First-principles data

CuSi<sub>2</sub> in Fm-3m / r2SCAN / volume: 15 Å³/atom
Na3Pt4Ge4 in I-43m / r2SCAN / magnetic moment: 0.0 μB/atom